DFT results

Q: What does LAK ΔSCF on r2SCAN geometries give for an In atom (neighbours O at 2.13, 2.13, 2.18, 2.26, 2.32 and 2.32 Å; nearest metal In at 3.17 Å; 3.32 Å from the defect) at an O vacancy (charge +2; the missing O was bonded to 4 In; nearest metals In at 2.1 Å, In at 2.3 Å, In at 2.6 Å, In at 2.7 Å and In at 3.3 Å) in In₂O₃ in the amorphous phase (remark: not checked against measurements; a learned potential made the glass; without the cell's charged background, about 0.2 eV higher per unit of positive charge)?
A: The core-level In 3d binding-energy shift (relative to its element's mean in the defect-free film) is 0.43 eV.

Q: What does LAK ΔSCF on r2SCAN geometries give for an In atom (with a share of the trapped electrons; neighbours O at 2.12, 2.17 and 2.33 Å; nearest metal Zn at 2.62 Å; 2.9 Å from the defect) at interstitial H (charge -1; as a hydroxyl; nearest metals Zn at 2.5 Å, Ga at 2.7 Å, In at 2.7 Å, Zn at 2.7 Å and In at 2.9 Å) in amorphous oxide with a metal composition of In:Ga:Zn = 3:1:1 (remark: not checked against measurements; a learned potential made the glass; it may ionize in a larger cell; metals trap two of the electrons, and in HSE06 such forms are almost never as stable as charge +1; without the cell's charged background, about 0.2 eV higher per unit of positive charge)?
A: The core-level In 3d binding-energy shift (relative to its element's mean in the defect-free film) is -0.58 eV.

Q: What does LAK ΔSCF on r2SCAN geometries give for an In atom (neighbours O at 2.15, 2.17, 2.21, 2.25 and 2.30 Å; H at 1.88 Å; nearest metal In at 3.07 Å; 1.88 Å from the defect) at an O vacancy holding one H (charge +1; as H on metal; the missing O was bonded to 3 In; nearest metals In at 1.9 Å, In at 2.0 Å, In at 2.1 Å, Zn at 3.5 Å and In at 3.5 Å) in amorphous oxide of In and Zn in the atomic ratio 5:1 (remark: not checked against measurements; a learned potential made the glass; without the cell's charged background, about 0.2 eV higher per unit of positive charge)?
A: The core-level In 3d binding-energy shift (relative to its element's mean in the defect-free film) is 0.17 eV.

Q: What does HSE06 ΔSCF on r2SCAN geometries give for an In atom (with a share of the trapped electrons; neighbours O at 2.05, 2.18, 2.50 and 2.50 Å; nearest metal In at 2.72 Å; 1.36 Å from the defect) at an O vacancy holding one H (charge -1; as H on metal; the missing O was bonded to 2 In and 2 Zn; nearest metals In at 1.4 Å, In at 2.3 Å, Zn at 2.4 Å, Zn at 3.1 Å and Zn at 3.1 Å) in amorphous oxide with a metal composition of In:Ga:Zn = 2:1:3 (remark: not checked against measurements; a learned potential made the glass; it may ionize in a larger cell; metals trap two of the electrons, and in HSE06 such forms are almost never as stable as charge +1; without the cell's charged background, about 0.2 eV higher per unit of positive charge)?
A: The core-level In 3d binding-energy shift (relative to its element's mean in the defect-free film) is -0.61 eV.

Q: What does r2SCAN ΔSCF give for an In atom (with a share of the trapped electrons; neighbours O at 2.08, 2.10 and 2.23 Å; nearest metal Zn at 2.66 Å; 1.57 Å from the defect) at an O vacancy with one H 3.5 Å away (charge -1; as H on metal; the missing O was bonded to 1 In and 3 Zn; the metals nearest to the vacant site are In at 1.6 Å, In at 1.8 Å, Zn at 2.0 Å, Zn at 3.6 Å and In at 3.9 Å) in amorphous InGaZnO₄ cooled from the melt at 270 K/ps (remark: not checked against measurements; a learned potential made the glass; metals trap two of the electrons, and in HSE06 such forms are almost never as stable as charge +1; includes a lasting rearrangement of the glass; without the cell's charged background, about 0.2 eV higher per unit of positive charge)?
A: The core-level In 3d binding-energy shift (relative to its element's mean in the defect-free film) is 0.43 eV.

Task: estimate the LAK ΔSCF on r2SCAN geometries result for an In atom (with a share of the trapped electrons; neighbours O at 2.13, 2.17, 2.19 and 2.33 Å; nearest metal In at 2.98 Å; 3.35 Å from the defect) at interstitial H (charge -1; as a hydroxyl; nearest metals In at 2.4 Å, In at 2.5 Å, Zn at 2.6 Å, In at 2.7 Å and In at 2.8 Å) in amorphous oxide of In and Zn in the atomic ratio 2:1 (remark: not checked against measurements; a learned potential made the glass; it may ionize in a larger cell; metals trap two of the electrons, and in HSE06 such forms are almost never as stable as charge +1; includes a lasting rearrangement of the glass; without the cell's charged background, about 0.2 eV higher per unit of positive charge).
Answer: core-level In 3d binding-energy shift (relative to its element's mean in the defect-free film) -0.28 eV